Simulation summary

a-Al2O3 (7.2 OH/nm²), reaction O-H* + Si(nBu)(OH)3 → O-Si(nBu)(OH)2* + H2O (Si(nBu)(OH)3 = butyltrihydroxysilane), lateral cell area 1.11 nm², under 10 Pa of gas / transition-state theory on optB88-vdW//r2SCAN+rVV10 (remark: r2SCAN+rVV10 missed its lab check on sticking probabilities; a lower path may exist; one patch of a glass that a learned potential made; the saddle covers only part of the step; the slab has a lower form; with estimated vibrations) / log10 of the rate constant from the adsorbed state in s⁻¹ at 250 °C 0.9